r2SCAN meta-GGA gives Na2Ti2NbTe5 (space group Pmm2, orthorhombic) a bulk modulus K of 45 GPa.
r2SCAN meta-GGA gives Co3Ni (space group P6_3/mmc, hexagonal) a bulk modulus K of 228 GPa.
r2SCAN+rVV10 predicts that PbSnS2 (space group R-3m, rhombohedral) has a bulk modulus K of 60 GPa.
r2SCAN+U gives CaSmNiFeO6 (space group P2_1, monoclinic) a bulk modulus K of 168 GPa.